## HfMnRu2 in P4/mmm
r²SCAN results
CIELAB lightness: 76
colour parameter a*: 1
CIELAB b*: -1
chroma C*: 2

## C15 Laves phase GdRu2
r²SCAN results
CIELAB lightness: 87
colour parameter a*: -1
CIELAB b*: 8
chroma C*: 8

## LaPd4Te2 in No. 136
r²SCAN results
CIELAB lightness: 74
colour parameter a*: 1
CIELAB b*: 5
chroma C*: 5

## CaY3Ag4 in No. 123
r²SCAN results
CIELAB lightness: 71
colour parameter a*: 10
CIELAB b*: 5
chroma C*: 11